TiAuAl (space group P63/mmc) | r²SCAN, with faces that a learned potential relaxed and DFT didn't | formation energy of a 5 nm particle, from slabs that a learned potential relaxed and DFT didn't -0.312 eV per atom
NbCuO3F (space group P-1) | r²SCAN, with faces that a learned potential relaxed and DFT didn't | formation energy of a 5 nm particle, from slabs that a learned potential relaxed and DFT didn't -2.210 eV per atom
calcite-type NiCO3, face: (1 0 0) | r²SCAN, with faces that a learned potential relaxed and DFT didn't | formation energy of a 5 nm particle, from slabs that a learned potential relaxed and DFT didn't -1.344 eV per atom
CeNiB2O6 (space group R-3) | r²SCAN+U, with faces that a learned potential relaxed and DFT didn't | formation energy of a 5 nm particle, from slabs that a learned potential relaxed and DFT didn't -2.605 eV per atom
KPdGa2Ge (space group C2221), face: (0 1 0) | r²SCAN+rVV10, with faces that a learned potential relaxed and DFT didn't | formation energy of a 5 nm particle, from slabs that a learned potential relaxed and DFT didn't -0.155 eV per atom
PtNi2LaB (space group Imma) | r²SCAN, with faces that a learned potential relaxed and DFT didn't | formation energy of a 5 nm particle, from slabs that a learned potential relaxed and DFT didn't -0.447 eV per atom
InNaSi2O6 clinopyroxene, face: (1 1 -1) | r²SCAN, with faces that a learned potential relaxed and DFT didn't | formation energy of a 5 nm particle, from slabs that a learned potential relaxed and DFT didn't -2.528 eV per atom
BiMg2O6P (space group Cmcm) | r²SCAN, with faces that a learned potential relaxed and DFT didn't | formation energy of a 5 nm particle, from slabs that a learned potential relaxed and DFT didn't -2.397 eV per atom
AlYTeO6 (space group P-31c) | r²SCAN, with faces that a learned potential relaxed and DFT didn't | formation energy of a 5 nm particle, from slabs that a learned potential relaxed and DFT didn't -2.474 eV per atom
Cu2ZnSnS4 (space group I-42m), face: (0 0 1) | r²SCAN+rVV10, with faces that a learned potential relaxed and DFT didn't | formation energy of a 5 nm particle, from slabs that a learned potential relaxed and DFT didn't -0.468 eV per atom
SrEr2O4 (space group Pnma) | r²SCAN, with faces that a learned potential relaxed and DFT didn't | formation energy of a 5 nm particle, from slabs that a learned potential relaxed and DFT didn't -3.551 eV per atom
Sn3BaS4 (space group Pm) | r²SCAN+rVV10, with faces that a learned potential relaxed and DFT didn't | formation energy of a 5 nm particle, from slabs that a learned potential relaxed and DFT didn't -0.886 eV per atom
InGd3O6 (space group R-3) | r²SCAN+rVV10, with faces that a learned potential relaxed and DFT didn't | formation energy of a 5 nm particle, from slabs that a learned potential relaxed and DFT didn't -3.135 eV per atom
TlC4N4H2 (space group C2/c) | r²SCAN, with faces that a learned potential relaxed and DFT didn't | formation energy of a 5 nm particle, from slabs that a learned potential relaxed and DFT didn't 0.169 eV per atom
Sr2LaBiO6 (space group P21/c) | r²SCAN+rVV10, with faces that a learned potential relaxed and DFT didn't | formation energy of a 5 nm particle, from slabs that a learned potential relaxed and DFT didn't -2.518 eV per atom
Zn2TaN3 (space group Cmc21) | r²SCAN, with faces that a learned potential relaxed and DFT didn't | formation energy of a 5 nm particle, from slabs that a learned potential relaxed and DFT didn't -0.512 eV per atom